Calculated properties

We ran rev-vdW-DF2//r2SCAN+rVV10 on the reaction HfCl4 → HfCl3* + Cl* at a full inhibitor layer of (dimethylamino)trimethylsilane (bound by SiMe3(NMe2) → SiC3H9* + C2H6N*; 0.7 per nm²) on dried non-crystalline SiO2 featuring exposed, strained Si sites and free OH groups at an areal density of 1.4 nm⁻² (simulation cell cross-section 1.45 nm²) (remark: not checked against measurements; one patch of a glass that a learned potential made; the slab has a lower form) and found that its transition-state energy (relative to the separated reactants) is -0.03 eV, its activation barrier (from the adsorbed state) is 0.75 eV, its shift of the transition-state energy by the inhibitor (inhibited less uninhibited surface, each at its best site) is 0.57 eV and its reaction energy (from the separated reactants to the adsorbed products) is -1.11 eV.
We ran transition-state theory on optB88-vdW//r2SCAN+rVV10 on the reaction C5H7O2* + H2O → Hacac + OH* at a full inhibitor layer of acetylacetone (enol) (bound by Hacac → C5H7O2* + ½ H2; 2.4 per nm²) on bare Pt(111) slab (1.67 nm² surface unit cell, gas-phase pressure of 10 Pa) (remark: r2SCAN+rVV10 missed its lab check on layers' densities and losses; a higher saddle may lie on the way; other bonds change too; the loss may only thin the layer) and found that its log10 of the net rate per site in s⁻¹, ignoring competing reactions (150 °C) is -10.5, its log10 of the net rate per site in s⁻¹, ignoring competing reactions (250 °C) is -8.2, its log10 of the net rate per site in s⁻¹, ignoring competing reactions (350 °C) is -6.7 and its log10 of the net rate per site in s⁻¹, ignoring competing reactions (450 °C) is -5.6.
We ran transition-state theory on r2SCAN+rVV10 on the reaction O-H* + ZrCl4 → O-ZrCl3* + HCl at a full inhibitor layer of (dimethylamino)trimethylsilane (bound by SiMe3(NMe2) + H* → SiC3H9* + C2H7N; 2.5 per nm²), less one molecule per cell, on amorphous HfO2 with 6.7 OH per nm² (1.19 nm² cell, gas at 10 Pa) (remark: not checked against measurements; one patch of a glass that a learned potential made; with estimated vibrations) and found that its Arrhenius activation energy of the reaction from the adsorbed state (250 °C) is 0.87 eV, its log10 of the prefactor of the reaction from the adsorbed state in s⁻¹ (250 °C) is 13.1, its log10 of the rate constant of the reaction from the adsorbed state in s⁻¹ (250 °C) is 4.7, its log10 of the reverse rate constant in s⁻¹ (250 °C) is 9.8 and its log10 of the reaction probability per collision (250 °C) is 0.0.
When the reaction Mo(PhEt)2 → Mo(PhEt)* + PhEt (Mo(PhEt)2 = bis(ethylbenzene)molybdenum) on amorphous Si3N4 with 4.3 F and 4.3 NH per nm² (1.16 nm² cell, gas at 10 Pa) is calculated with transition-state theory on optB88-vdW//r2SCAN+rVV10 (remark: r2SCAN+rVV10 missed its lab check on sticking probabilities; a lower path may exist; an upper limit; crowded by its periodic images; from a constrained structure, not a true saddle; its edge-sharing tetrahedra may be unusually reactive; one patch of a glass that a learned potential made; the slab has a lower form; with estimated vibrations), the Arrhenius activation energy of the reaction from the adsorbed state (250 °C) is 2.03 eV and the log10 of the rate constant of the reaction from the adsorbed state in s⁻¹ (250 °C) is -8.5.
We ran optB88-vdW//r2SCAN+rVV10 on the reaction [C4H9S]* + ZnEt2 → Et* + [C4H9S]ZnEt (ZnEt2 = diethylzinc) at a full inhibitor layer of butanethiol (bound by BuSH → C4H9S* + ½ H2; 5.9 per nm²) on bare Mo(110) (1.54 nm² cell) (remark: not checked against measurements; from a constrained structure, not a true saddle; the products lie above the transition state; the top may be a constrained point on the way into the layer) and found that its transition-state energy (relative to the separated reactants) is 2.19 eV.
When the reaction MoCl5 → MoCl4* + Cl* at a full inhibitor layer of imidazole (bound by imidazole → C3H3N2* + ½ H2; 6.1 per nm²) on bare W(110) slab (simulation cell cross-section 1.48 nm²) is calculated with optB88-vdW//r2SCAN+rVV10 (remark: not checked against measurements; the inhibitors move aside, over an unknown barrier), the transition-state energy (relative to the separated reactants) is -1.25 eV and the shift of the transition-state energy by the inhibitor (inhibited less uninhibited surface, each at its best site) is 4.74 eV.
When the reaction MoO2Cl2 → MoO2Cl2* (in which the surface's Ge-Ge bond parts) on Ge(100)-(2×1) with H-Ge-Ge-H surface dimers (one H per dimer atom) (simulation cell cross-section 1.28 nm²) is calculated with r2SCAN+rVV10, the O-Ge distance at the transition state (a bond that the reaction forms) is 1.97 Å, the Ge-Ge distance at the transition state (a bond that the reaction breaks) is 3.15 Å and the lower bound on the transition state's imaginary frequency is 125 cm-1.
When the reaction [CH3O3S]* + Ru(tmm)(CO)3 → [CH3O3S]Ru(tmm)(CO)2* + CO (Ru(tmm)(CO)3 = tricarbonyl(trimethylenemethane)ruthenium) at a full inhibitor layer of methanesulfonic acid (bound by MeSO3H → CH3SO3* + ½ H2; 5.4 per nm²), less one molecule per cell, on bare Cu(111) slab (1.48 nm² surface unit cell, gas-phase pressure of 10 Pa) is calculated with transition-state theory on r2SCAN+rVV10 (remark: not checked against measurements; the reference layer relaxed to a lower form; with estimated vibrations), the log10 of the prefactor of the reaction from the adsorbed state in s⁻¹ (250 °C) is 12.6, the log10 of the rate constant of the reaction from the adsorbed state in s⁻¹ (250 °C) is -4.5, the Arrhenius activation energy of desorption of the gaseous product (250 °C) is 0.27 eV and the log10 of the prefactor of desorption of the gaseous product in s⁻¹ (250 °C) is 14.5.